Computed values

DFT (PBEsol) gives a neutral Si vacancy in Cr5MnSi2 in P-4m2 (32-atom cell) a density of states within about 0.4 eV of the Fermi energy of 0.771 states/eV per atom.

hybrid DFT (HSE06) gives ordered Sn₀.₅Si₃.₅Ge₃C in Cm a calculated HOMO-LUMO energy gap ΔEHL of 0.000 eV.